Computed values

ωB97M-V//PBE0-D3(BJ) gives gaseous Ni(MeCp)(allyl) a ground-state spin multiplicity of 1.